Computed values

CsRbAgF6 (Cm) / DFT (r2SCAN) / density ρ: 4.56 g/cc / E_hull (compound itself excluded from the hull): 4 meV per atom / crystal binding energy relative to isolated atoms: 3.08 eV per atom